Simulation summary

PBEsol on r²SCAN geometries run on tungsten monocarbide (P-6m2), manganese interstitial migration finished: μ(Mn) at the transition state = 0.0 μB
rev-vdW-DF2 run on an adlayer of atomic Si on Mo/Si-terminated tetragonal MoSi2(110), 1.25 nm² cell finished: Φ(θ = 13.6 nm⁻²) = 4.53 eV, mean net charge per adsorbate from Bader analysis, coverage 13.6 per nm² = -0.03 e
PBEsol ΔSCF on r²SCAN+rVV10 geometries run on bare TiN(100), O atom (bonded to H and S, and to Ti of the surface) of intact adsorbed MeSO3H, coverage 0.86 per nm² (remark: not checked against measurements; at best metastable, as a reacted form is lower) finished: core-level O 1s binding-energy shift (relative to O bonded to H and S in gaseous MeSO3H, after adding the adsorbate-free surface's work function) = -2.47 eV
ωB97M-V/SMD//B3LYP-D4 with 12 explicit outer waters run on [Mg(OH)2(H2O)4] in aqueous solution, octahedral coordination, spin singlet finished: ⟨Σq_IAO⟩ of the outer waters = -0.20 e
harmonic transition-state theory on r²SCAN+rVV10//rev-vdW-DF2 run on breakdown of CH3CO already adsorbed on molybdenum (111) into CH3* and CO* (remark: the same calculation in rev-vdW-DF2 missed its lab check on barriers) finished: base-10 logarithm of the forward reaction rate constant in s⁻¹ at 200 °C = 6.6, base-10 logarithm of the forward reaction rate constant in s⁻¹ at 300 °C = 7.8, base-10 logarithm of the forward reaction rate constant in s⁻¹ at 400 °C = 8.7, lg(k_rev/s⁻¹) at 300 °C, site-normalised, unit coverages = 2.5
RPBE//rev-vdW-DF2 run on the reaction SiH3CH3* → SiH2CH3* + H* on Si-terminated ZrSi2(021) (axes c < a < b) (remark: DFT didn't follow the whole path) finished: ETS − E(gas-phase reactant) = 0.44 eV
r²SCAN + harmonic transition-state theory run on an O vacancy near the interface of amorphous HfO2 on amorphous InGaZn4O7, 0.9 Å into the amorphous InGaZn4O7 from interface 2, total charge 0, reaction: the O vacancy + H2 → 2 H on its cations (remark: one path at one site in one model; more than one step, with one saddle converged; only H's modes are counted, with one too many at the saddle; no tunnelling; not checked against measurements) finished: KIE (kH/kD) of the forward reaction at 125 °C = 3.2, KIE (kH/kD) of the forward reaction at 400 °C = 1.9, kr,H/kr,D at 125 °C = 1.6, kr,H/kr,D at 400 °C = 1.2
ωB97M-V without VV10//ωB97X-D3(BJ) run on gaseous CrI3, name: chromium triiodide finished: dipole moment μ = 0.02 D
r²SCAN on r²SCAN+rVV10 geometries run on α-cristobalite SiO2(101) with 4.9 single silanols per nm², C atom (in C8H26N4Zr; bonded to 3 H and N; one of 8 alike) of reacted Zr(NMe2)4 (turned into C8H26N4Zr (with H2 from the slab, on O)), coverage 0.61 per nm² (remark: other products may be lower) finished: atoms-in-molecules (AIM) charge on C in the ground state = 0.37 e, final-state Bader charge of C, including the core-hole charge = -0.74 e, core-hole-induced increase in the adsorbate's Bader electron count (overestimates CT) = 0.10, peak-to-peak variation of the initial-state carbon 1s shift among like atoms = 0.49 eV
PBEsol run on diffusion of the Al self-interstitial along the Σ5 (210)[001] symmetric tilt grain boundary in L12 Al3Sc (remark: not checked against measurements) finished: Em along [001] = 0.29 eV, Em along [1-20] = 1.47 eV, excess migration barrier over bulk for the easiest direction = 0.25 eV, migration barrier in the easiest direction minus the bulk's, plus the segregation energy = -2.68 eV
PBE0-D3(BJ)/SMD//B3LYP-D4 with no outer waters run on aqueous conversion of [MoCl(OH)5]²⁻ (octahedral, triplet) to [MoOCl(OH)3]²⁻ (trigonal bipyramidal, singlet), water in the balanced reaction taken as liquid (remark: not checked against measurements) finished: standard-state Gibbs free energy change (25 °C) = 17.4 kJ mol⁻¹
r2SCAN run on InGaZnO4 (amorphous, quench rate = 3 K/ps), Zn atom (neighbours O at 1.92, 1.97, 2.01 and 2.12 Å; nearest metal Ga at 2.80 Å; 1.83 Å from the defect) at an O vacancy (charge +1; the missing O was bonded to 1 In, 1 Ga and 1 Zn; nearest metals Ga at 1.6 Å, Zn at 1.8 Å, In at 2.0 Å, Zn at 3.4 Å and In at 3.4 Å) (remark: not checked against measurements; a learned potential made the glass; the isotropic part lacks core polarization; this form is never the stable one in HSE06) finished: isotropic ⁶⁷Zn hyperfine coupling constant = 26.7 MHz, smallest-magnitude principal value of the ⁶⁷Zn hyperfine tensor = 24.4 MHz, principal ⁶⁷Zn hyperfine coupling constant of intermediate magnitude = 25.9 MHz, largest-magnitude principal value of the ⁶⁷Zn hyperfine tensor = 29.9 MHz
LAK on r²SCAN geometries run on amorphous multicomponent oxide with In, Ga and Zn cations in a mole ratio of 2:1:3, Zn atom (bonded to 4 O; 3.52 Å from the defect) at interstitial H (charge -1; as H on metal; nearest metals Ga at 1.6 Å, Ga at 2.0 Å, Zn at 2.6 Å, Zn at 3.1 Å and In at 3.3 Å) (remark: such values missed their lab check; a learned potential made the glass; usually not the lowest form at this charge) finished: zinc-67 quadrupolar coupling C_Q = -23.3 MHz
r²SCAN+rVV10 run on H-free amorphous silicon oxycarbide with 9 at.% C (Si42C10O64 model), one N2 molecule, TS geometry, bottleneck site of one supercell, within a ring formed by 10 Si, 1 C and 9 O atoms, centred 2.35 Å from the closest atom of the undistorted network, shortest contact N···O = 2.56 Å (remark: the glass is a bond-switching model; for the intact gas, which may also react with the glass) finished: harmonic vibrational frequency of the guest's highest mode with the glass atoms frozen = 2480 cm^-1, 2nd highest harmonic frequency of the guest (host atoms fixed) = 290 cm^-1, guest harm. vib. freq. (3rd highest, glass fixed) = 240 cm^-1, harmonic vibrational frequency of the guest's 4th highest mode with the glass atoms frozen = 140 cm^-1, harmonic vibrational frequency of the guest's 5th highest mode with the glass atoms frozen = 120 cm^-1
RPBE//r²SCAN+rVV10 run on Ge(100)-(2×1) with OH-Ge-Ge-H dimers, all oriented the same way along the row, reaction O-H* + SiH3(NiPr2) → O-SiH3* + HNiPr2 (first ligand exchange), lateral cell area of 1.28 nm² (remark: not checked against measurements; the by-product is still bonded) finished: E(adsorbed products) − E(separated reactants), before desorption = 0.61 eV
rev-vdW-DF2 run on decomposition of adsorbed CH2N to adsorbed HCN and adsorbed H on the nitrogen-terminated (10-11) face of ε-TaN (remark: not checked against measurements) finished: reaction energy at infinite separation of the adsorbed species = -0.72 eV
transition-state theory on r²SCAN+rVV10 (no better than guessing on published processes) run on clean Ru(0001) vs. hydroxylated m-ZrO2(-111) with 4.5 bridging OH/nm², initial uptake of tricarbonyl(trimethylenemethane)ruthenium after the inhibitor butanal (100 Pa; a full layer wherever it stays), P_prec = 10 Pa (remark: this method missed its lab check on sticking probabilities; first steps on ideal surfaces, not a film's selectivity; the limits are for a further step that takes 1 s or no time; this approach missed its lab check on selectivity; uptake on Ru(0001) may be too high; uptake on ZrO2 is rough) finished: lower bound on the orders of magnitude by which uptake is faster on Ru(0001) than on ZrO2 at 150 °C = 6.2, lower bound on the orders of magnitude by which uptake is faster on Ru(0001) than on ZrO2 at 250 °C = -4.3, lower bound on the orders of magnitude by which uptake is faster on Ru(0001) than on ZrO2 at 350 °C = -3.6, upper limit of the common logarithm of the uptake rate on Ru(0001) divided by that on ZrO2, 150 °C = 12.0, upper limit of the common logarithm of the uptake rate on Ru(0001) divided by that on ZrO2, 250 °C = 2.4, upper limit of the common logarithm of the uptake rate on Ru(0001) divided by that on ZrO2, 350 °C = 2.0
LDA run on wurtzite AlN with Hf on 18.8% of the cation sites and compensating vacancies on 6.25% of the cation sites, stress-free, one quasi-random Al36Hf9N48 cell, lowest unconstrained path found for polarization reversal in 48 formula units (remark: not checked against measurements) finished: polarisation switching barrier = 55.6 meV per formula unit
r²SCAN with HSE06 band edges run on ceria (CeO2) (Fm-3m), As on O's site, in the growth that favours it most, with chemical potentials relative to the elements of 0 eV for As and -3.28 eV for O (remark: an unsure finite-size correction; not checked against measurements) finished: E_f(q = +7, EF = E_VBM) = -10.54 eV, E_f(q = +6, EF = E_VBM) = -8.36 eV, E_f(q = +5, EF = E_VBM) = -8.07 eV, formation energy (EF = Eg/2) = 1.00 eV
HSE06 band edges on the r²SCAN+rVV10 line-up run on zero-bias junction of FE Hf0.5Zr0.5O2(001) (Pca2_1) with Ti-terminated TiC(111) on both sides, 8 cation layers, ordered alloy, rock-salt TiC strained to match the film, abrupt interfaces, single domain, polarization referenced to cubic fluorite (remark: this method missed its lab check; the film became distorted at an interface) finished: n-type SBH (polarization away from the interface) = 1.16 eV, electron SBH at the interface on the head side of the polarization vector = 0.89 eV, p-type SBH (polarization away from the interface) = 4.58 eV, hole barrier height for polarization directed toward the interface = 4.84 eV
a collision-limit estimate on PBE0-D3(BJ) run on gas-phase reaction Pt(CO)3(PH3) → Pt(CO)3 + PH3 (remark: not checked against measurements) finished: log₁₀ of the upper-bound high-pressure-limit rate coefficient in s⁻¹ at 200 °C = 10.1, log₁₀ of the upper-bound high-pressure-limit rate coefficient in s⁻¹ at 300 °C = 11.4, log₁₀ of the upper-bound high-pressure-limit rate coefficient in s⁻¹ at 400 °C = 12.3
r2SCAN run on a-Ga-Zn-O (cation ratio Ga:Zn = 1:5), Zn atom (bonded to 5 O; 3.73 Å from the defect) at an O vacancy (charge 0; the missing O was bonded to 1 Ga and 2 Zn; nearest metals Ga at 1.6 Å, Zn at 1.7 Å, Zn at 2.4 Å, Zn at 2.8 Å and Zn at 2.8 Å) (remark: not checked against measurements; a learned potential made the glass; with the core hole its sign may differ) finished: Zn 1s binding energy shift without final-state effects, relative to the Zn average in the defect-free film = -0.15 eV, Zn 1s binding energy shift without final-state effects, relative to the same atom in the absence of the defect = 0.10 eV
CCSD(T)//ωB97X-D3(BJ) run on dissociative attachment process e + CoCl2(AsH3) → Cl + CoCl(AsH3)⁻ in the gas phase (remark: not checked against measurements; a ground state's spin is unsure) finished: thermochemical threshold at 0 K = 2.75 eV
ωB97M-V/SMD//B3LYP-D4 run on hydrolysis of the Si–Br bond of SiH3-Br in water, associative reaction in pure water with 3 more waters included explicitly (remark: this method missed its lab check; rough, as its top isn't a saddle) finished: contribution of the gas-phase electronic energy to Δ‡G at T = 25 °C = -8.7 kJ mol⁻¹, implicit-solvent correction to the activation free energy at 25 °C = -3.9 kJ mol⁻¹, zero-point energy contribution to the Gibbs free energy of activation at 25 °C = 2.9 kJ mol⁻¹, thermal enthalpy contribution to the Gibbs free energy of activation at 25 °C = 5.2 kJ mol⁻¹, -TΔS term in the Gibbs free energy barrier at 25 °C = 25.8 kJ mol⁻¹